Ni2Al3 [P-3m1], H migration by the interstitial mechanism | RPBE on rescaled r2SCAN geometries (remark: not checked against measurements) | classical energy barrier to three-dimensional migration (no ZPE) 0.59 eV | migration energy Em for three-dimensional diffusion including r2SCAN ZPE 0.58 eV
perovskite modification of SrTiO3, (001) epitaxial film at a biaxial misfit strain of -2%, I4cm phase | r2SCAN+rVV10 (remark: not checked against measurements) | average Sr bond length 2.701 Å | minimum bond length around Sr 2.558 Å | effective CN of Sr atoms 11.0 | maximum displacement of strontium atoms from their ideal sites 0.07 Å | average Ti bond length 1.933 Å | minimum bond length around Ti 1.879 Å
bare RuAl(110), C atom (bonded to H, 2 C and Ru, and to Ru of the surface) of intact adsorbed Ru(EtCp)2, coverage 1.00 per nm² | r2SCAN+rVV10 (remark: partly dissociated, with a bond stretched by over 18%; at best metastable, as a reacted form is lower) | bonded C–H distance 1.15 Å | bond length d(C-C) 1.45 Å | bonded C–Ru distance 2.17 Å | r(C_ads–Ru_surf) 2.24 Å | height along the surface normal, measured from the adsorbate-free slab's topmost heavy atom 2.3 Å
4H-SiC [P63mc], B on C's site next to interstitial F, 4H polytype, charge 0, on the C site with 4 Si at 1.89 Å, atom: Si with 1 F at 1.63 Å and 3 C at 1.83 to 1.85 Å, 1.6 Å from the defect | HSE06 ΔSCF on r2SCAN geometries (remark: such values missed their lab check; the frozen core may make Si's shifts 10 to 20% too large) | Si 2p core-level shift relative to the same site in the perfect crystal 1.03 eV | Si 2p core-level shift with respect to the site-averaged pristine bulk value 1.02 eV
bare Mo(110), reaction [C5H7O2]* + Mo(CO)6 → [C5H7O2]Mo(CO)5* + CO at a full inhibitor layer of acetylacetone (enol) (bound by Hacac → C5H7O2* + ½ H2; 3.3 per nm²), less one molecule per cell,, 1.54 nm² cell | rev-vdW-DF2//r2SCAN+rVV10 (remark: not checked against measurements; other bonds change too) | ΔE_rxn (separated reactants → adsorbed products) -1.29 eV | ΔE_rxn (separated reactants → separated products) -1.38 eV
wurtzite GaN with Sc on 25% of the cation sites, stress-free, one quasi-random Ga36Sc12N48 cell | r2SCAN+rVV10 (remark: not checked against measurements) | vL along c at constant D 7.35 km s⁻¹
intermediate in the aqueous cleavage of the Al-N bond of [Al(OH)3-NH2]⁻ (a cluster model of AlN in an alkali) by HCl, 3 further explicit waters, etchant at 1 mol/L, its parts already together, a path on which the metal first binds the new group; at this point: with the bond whole and a new group other than water on the metal | B3LYP-D4/C-PCM | length of the Al–N bond to the leaving group 2.035 Å | interatomic distance between Al and Cl in the new bond 2.490 Å | angle subtended at the central atom by the added group and the leaving group 180 deg
aqueous In–Sb cleavage intermediate of In(OH)2(H2O)-SbH2 (cluster model for InSb) with OH⁻ as the attacking species, 3 further explicit waters, etchant at 1 mol/L, hydrolysis; at this point: with the bond broken and no new group other than water on the metal | B3LYP-D4/C-PCM | length of the In–Sb bond to the leaving group 4.386 Å
amorphous InGaZnO4 with 6.9 OH per nm², Zr atom (bonded to 4 N, and to O of the surface) of intact adsorbed Zr(NMe2)4, coverage 0.86 per nm² | r2SCAN+rVV10 (remark: one small patch, and a learned potential made the glass; the surface is metastable, as it has a lower form; at best metastable, as a reacted form is lower) | length of the shortest zirconium–nitrogen bond 2.04 Å | longest Zr–N bond length 2.27 Å | r(Zr_ads–O_surf) 2.20 Å | height along the surface normal, measured from the adsorbate-free slab's topmost heavy atom 1.1 Å
initially bare bixbyite In2O3(111) surface at an adsorbed HBr coverage of 5.1 nm⁻², in-plane supercell area: 1.78 nm2 | r2SCAN+rVV10 (remark: a rebuilt layer, which a real surface needn't reach) | mean Bader charge before modification of surface O bonded to 1 H of the added atoms -1.25 e | average Bader charge on surface O atoms with 1 added H, after surface modification -1.28 e | average backbond length to In before the modification for surface O bound to 1 of the added H (intact backbonds only) 2.145 Å | final mean length of surviving O–In back bonds at surface O coordinated by 1 added H 2.232 Å
N at the Σ7 (21-30)[0001] symmetric tilt grain boundary in hcp Ru, one solute atom per 0.61 nm² | RPBE (remark: the same calculation in r2SCAN missed its lab check) | min E_seg vs. interstitial solute in bulk Ru (E_seg < 0: segregation favored) -1.58 eV
gas-phase reaction Ge(NMe2)(OH)3 → Ge(OH)3 + NMe2 | a collision-limit estimate on ωB97M(2)//PBE0-D3(BJ) (remark: not checked against measurements) | log10 of the upper-bound first-order rate constant (s⁻¹) in the high-pressure limit at 200 °C -16.1 | log10 of the upper-bound first-order rate constant (s⁻¹) in the high-pressure limit at 300 °C -9.9 | log10 of the upper-bound first-order rate constant (s⁻¹) in the high-pressure limit at 400 °C -5.5
m-ZrO2, substitutional copper on the zirconium site, charge +2, spin 3/2, about C1 symmetry, nucleus: O with 1 Cu at 1.84 Å and 2 Zr at 2.36 to 2.42 Å, with the most spin | HSE06 hybrid DFT (remark: a lower, rearranged state exists; the ground state is unsure) | isotropic ¹⁷O hyperfine constant A_iso -20.9 MHz | axial component of the ¹⁷O hyperfine tensor, (A∥ − A_iso)/2 -42.8 MHz | nuclear quadrupole coupling constant of ¹⁷O -12.8 MHz | asymmetry parameter of the electric-field-gradient (EFG) tensor 0.67 | Voronoi atomic spin population ρ 0.912 electrons | s-orbital spin population in the atom's PAW sphere 0.014 electrons
anatase (TiO2), hydrogen-hydrogen pair (H(i)–H(i)), charge +2, atom: Ti with 6 O at 1.90 to 2.20 Å, 2.6 Å from the defect | HSE06 ΔSCF on r2SCAN geometries (remark: such values missed their lab check, which had only other elements) | Ti 2p core-level shift relative to the perfect crystal 0.21 eV
(0001) surface of β-Si3N4 with NH2 and NH coverages of 6.0 and 6.0 nm⁻², Hf atom (in Cl4H5HfN3Ta; bonded to 3 N, and to 4 N of the surface) of the adsorbed product of the step Hf-N-H* + TaCl5 → Hf-N-TaCl4* + HCl (earlier: HfCl4 binds at N-H and loses Cl as HCl, then NH3 replaces the grafted group's Cl with NH2, releasing HCl (three times)), θ = 0.67 nm⁻² | HSE06 ΔSCF on r2SCAN+rVV10 geometries (remark: its lab check passed, but had no case like this; its calibration, in a metal, may not carry over; the product may have lower forms; less sure for a transition metal in a compound) | EB(Hf 4f7/2) (adsorbate-free surface E_vac = 0, calibrated to one experimental line) 19.35 eV
CH3C(O)2CHC(CH3)O(ad) → acac(ad) + O(ad) on iridium (111), acac: acetylacetonate | harmonic transition-state theory on r2SCAN+rVV10//rev-vdW-DF2 (remark: the same calculation in rev-vdW-DF2 missed its lab check on barriers) | log10(kf/s⁻¹) at 200 °C 4.1 | log10(kf/s⁻¹) at 300 °C 5.6 | log10(kf/s⁻¹) at 400 °C 6.7 | log10 of the reverse rate constant in s⁻¹ at 300 °C, per site at unit coverages 3.7
H-Si(110) surface with each top Si atom singly terminated, etch step (*Si)(*SiH)2SiH + HF(g) + NH3(g) → (*Si)(*SiH)2SiF + H2(g) + NH3(g) (HF replacing H, with NH3 as the proton's relay), lateral cell size: 1.25 nm² | r2SCAN+rVV10 | ZPE correction to Ea (adsorbed state → TS) -0.02 eV | change in zero-point energy from the separated reactants to the transition state 0.12 eV | zero-point vibrational energy (ZPVE) correction to the coadsorption energy of the two unreacted molecules 0.15 eV | ZPE(separated products) − ZPE(separated reactants) -0.12 eV
the gas-phase reaction IrCl3 + NH3 → IrCl2(NH2) + HCl | transition-state theory on CCSD(T)//PBE0-D3(BJ) (remark: not checked against measurements; the program warned about an electronic state; a large T1 diagnostic; the products need a change of spin; the barrier from the reactants' complex may be much higher) | log10(k′/s⁻¹), with k′ the pseudo-first-order rate constant at 100 Pa co-reactant and 200 °C 3.6 | log10(k′/s⁻¹), with k′ the pseudo-first-order rate constant at 100 Pa co-reactant and 300 °C 3.5 | log10(k′/s⁻¹), with k′ the pseudo-first-order rate constant at 100 Pa co-reactant and 400 °C 3.5
the aqueous equilibrium [Al(H2O)6]³⁺ + CO3²⁻ ⇌ [Al(HCO3)(OH)(H2O)4]⁺ + H2O, ligand, in any protonation state: carbonate | r2SCAN-D4/SMD//B3LYP-D4 with no outer waters (remark: the same calculation in ωB97M-V/SMD missed its lab check; the method's mean absolute error on like measurements is 8.8 log units) | log10 K_assoc at T = 25 °C 30.4
process CoH2Cl(g) + e⁻ → CoHCl⁺(g, rearranged) + H(g) + 2e⁻ | B2GP-PLYP-D3(BJ)//ωB97X-D3(BJ) (remark: not checked against measurements; a ground state's spin is unsure; a species has a lower, rearranged form) | thermochemical threshold at 0 K 9.18 eV
bare W(110) surface, reaction HfI4 → HfI3* + I* at a full inhibitor layer of butanal (bound by butanal → C4H7O* + ½ H2; 4.0 per nm²), 1.48 nm² periodic slab model | optB88-vdW//r2SCAN+rVV10 (remark: not checked against measurements; the inhibitors move aside, over an unknown barrier) | ΔE_rxn (separated reactants → adsorbed products) 0.57 eV
pre-reaction complex of the gas-phase ligand exchange ReCl5 + Si2H6 → ReHCl4 + SiH3SiH2Cl, spin multiplicity 3 | ωB97X-V | distance between the Si and Cl atoms that become bonded in the reaction 3.44 Å | MBO(Si–Cl) for the bond formed during the reaction 0.03
AlN:Sc (8.33 cat%), layered hexagonal structure with the layers fixed flat, +2% biaxial strain relative to the wurtzite phase's (0001) plane, one Al44Sc4N48 SQS cell | r2SCAN+rVV10 (remark: not checked against measurements) | unit-cell dimension a 3.205 Å | c 4.320 Å
IrH(PF3)4* → IrH(PF3)3* + PF3* on Al/Ir-terminated IrAl(110) | optB88-vdW//rev-vdW-DF2 (remark: this method puts whole depositions too far uphill) | reaction energy E_rxn, non-interacting separate adsorbates -3.04 eV